Calculated properties

## barium nickelate (BaNiO3) [P63cm]
r2SCAN+U results
calculated least direct gap: 2.02 eV

## Sc2PoS2 [Immm]
HSE results
calculated least direct gap: 1.60 eV

## Ag2CdHg2Te4 [I-42m]
r2SCAN+rVV10 results
calculated least direct gap: 0.37 eV

## Er2O2(SO4) [C2/c]
HSE results
remark: 4f levels left out
calculated least direct gap: 7.26 eV

## kesterite-type copper zinc germanium sulfide
HSE results
calculated least direct gap: 1.91 eV
observed: band gap 1.85 eV (kesterite, direct)

## cubic zirconium vanadate [Pa-3]
HSE results
calculated least direct gap: 4.08 eV
observed: optical gap 2.05 eV (ceramic, 298 K, UV-vis absorption)

## ordered Hf0.3Ti0.7O2 [P2/c]
HSEsol results
calculated least direct gap: 4.41 eV
calculated band gap with spin-orbit coupling: 4.38 eV
density: 6.49 g/cm³
energy above competing phases: 19 meV/atom

## GeLi3Rh3Sn2TiZr2 [Imm2]
r2SCAN+rVV10 results
calculated least direct gap: 1.53 eV

## O6Se2Si [P42/m]
HSE06+D3 results
calculated least direct gap: 5.66 eV
density: 3.01 g/cm³
energy above competing phases: 167 meV/atom

## BBiCd2F4 [I-42d]
HSE results
calculated least direct gap: 1.82 eV
density: 4.12 g/cm³
energy above competing phases: -2 meV/atom

## AgAsS [Pnma]
HSE results
calculated least direct gap: 0.71 eV

## Be2S4Si [Pmn21]
HSE results
calculated least direct gap: 4.19 eV

## NO3TaTi [P21]
r2SCANh results
calculated least direct gap: 3.29 eV
calculated band gap with spin-orbit coupling: 3.24 eV
density: 7.41 g/cm³
energy above competing phases: 71 meV/atom

## LiSc(CN2)2 [C2/m]
HSE results
calculated least direct gap: 4.18 eV
density: 2.40 g/cm³
energy above competing phases: 10 meV/atom

## AuIrS2 [R-3m]
HSE results
calculated least direct gap: 2.50 eV

## ordered LiInTe0.5S1.5 [C2]
HSE results
calculated least direct gap: 2.75 eV